First-principles data

1. Mg2 O8 Si1 Sn1 Zn2 in C2/m, no. 12: DFT-PBEsol (remark: doubtful) hole mass (harmonic mean over directions) 1.856 m_e